1. VSi2 (vanadium disilicide) (#22), (310) slab: DFT-r2SCAN work function 4.3 eV [experiment: VSi2 (P6222): work function 3.2 eV (298 K)]
2. LiSc2O3 (#71), (150) slab: DFT-r2SCAN work function 2.0 eV
3. ReB3 (P63/mmc), (10-10) surface: DFT-r2SCAN work function 5.1 eV
4. TiWC2 (#194), (10-12) slab: DFT-r2SCAN work function 4.9 eV